Calculated properties

tetragonal HfCoSi (P4/nmm, No. 129) by DFT-r2SCAN => density of states within about 0.4 eV of the Fermi level 0.569 states/eV per atom